formula & space group & system & functional & remark & result \\
\hline
Al2FeHf2Ir2Mn & P-4m2 & Zn substituting for Mn, 1 in 4 & DFT (PBEsol) & - & density of states within about 0.4 eV of the Fermi level 0.629 states/eV per atom; spin polarisation near the Fermi level -20.76 %; net spin moment of the cell 1.184 μB; largest spin moment on one atom 0.581 μB \\
AlAsIn2Sb2 & I-4m2 & (100) facet, 6.6 Å film & r2SCAN meta-GGA & - & electron affinity 4.55 eV \\
OTi3Zn2 & P4132 & (001) facet, 5.1 Å film & HSE06 hybrid DFT & doubtful: it includes the strain energy of another functional's geometry & surface energy 2.05 J/m2 \\
Ag2Se3Si & Cm & - & r2SCAN meta-GGA & - & lattice constant a 7.411 Å; lattice constant b 12.08 Å; lattice constant c 3.882 Å; density 5.395 g/cm³; mean distance to the nearest neighbour 2.399 Å; mean distance from Se to its 4 nearest neighbours 2.543 Å \\
CoCu2Ni & P3m1 & - & DFT-LDA & - & density of states within about 0.4 eV of the Fermi level 0.904 states/eV per atom; spin polarisation near the Fermi level -52.98 %; largest spin moment on one atom 1.502 μB \\
Al3As2Sb & Pmn21 & Be substituting for Al (next to 4 As), 1 in 12 & optB88-vdW & doubtful: it includes the strain energy of another functional's geometry & substitution energy 1.13 eV \\
Al9Mo2Ni & P1 & neutral Al vacancy defect (site 4 of 5), 36-atom cell, from the pure elements & r2SCAN meta-GGA & - & formation energy 1.82 eV \\
ordered MoSSe0.75Te0.25 & Cm & neutral antisite Te on the Mo sublattice (site 1 of 4), 24-atom cell, from the pure elements & rVV10 & - & formation energy 5.44 eV \\